We ran rev-vdW-DF2 on Ni(acac)2 adsorbed on Ni/Si-terminated NiSi(111) precovered with 3.9 I per nm² (1.54 nm² cell, acac: acetylacetonate) and found that its Ni-C bond length of the adsorbed species is 2.08 Å and its Ni-O bond length of the adsorbed species is 1.93 Å.